r2SCAN+D4 gives LiAu2PS4 [I222, #23] a formation energy of -0.5 eV/atom.